Computed values

1. (11-20)-oriented KHgAs surface (space group P63/mmc), d_slab = 6.8 Å: r²SCAN ionization energy 4.0 eV
2. SnO (tin(II) oxide) (space group Pmn21), isolated sheet, 1-layer slab: HSE06 ionization energy 6.0 eV; vs expt.: SnO (P4/nmm): ionisation energy = 4.65 eV (film, p-type, measured in air, photoelectron spectroscopy in air)
3. stishovite (silicon(IV) oxide), (001)-oriented surface, d_slab = 4.0 Å: PBE+D4 ionization energy 7.1 eV; vs expt.: SiO2 (amorphous): ionisation energy = 9.4 eV
4. InAlSeTe, isolated sheet: GGA-PBEsol (remark: doubtful) ionization energy 4.9 eV
5. (100)-oriented SnSi2CGe2 surface (space group Imm2), d_slab = 3.8 Å: WC ionization energy 4.9 eV
6. SrZn2Sb2 (space group P-3m1), (10-11) surface, 10.4 Å film: GGA-PBEsol ionization energy 4.2 eV
7. (11-20)-oriented B2NP surface (space group R3m), d_slab = 5.8 Å: PW91 ionization energy 5.3 eV
8. Sn2ZnO3, isolated sheet: GGA-PBE ionization energy 5.2 eV
9. Mg2Pb (space group Fm-3m), (111) surface, 8.0 Å film: GGA-PBEsol ionization energy 3.5 eV
10. NaBeAs (space group P63/mmc), (11-20) surface, 5.7 Å film: r²SCAN ionization energy 4.7 eV
11. Sn3PtSe8 (space group C2/m), isolated sheet, 1-layer slab: rev-vdW-DF2 ionization energy 6.0 eV
12. (010)-oriented Bi2Sb2Se3Te3 surface (space group Cm), d_slab = 6.3 Å: GGA-PBE ionization energy 4.9 eV
13. CdZnS2 (space group P3m1), (11-20) surface, 5.9 Å film: PBE+D3(BJ) ionization energy 6.1 eV
14. CdZnSe2 (space group R3m), (11-20) surface, 4.1 Å film: r²SCAN ionization energy 6.1 eV
15. SiP (silicon monophosphide) (space group C2/m), isolated sheet, 3 monolayers: rVV10 ionization energy 5.3 eV
16. (11-20)-oriented InGaP2 surface (space group P3m1), d_slab = 8.1 Å: AM05 ionization energy 5.3 eV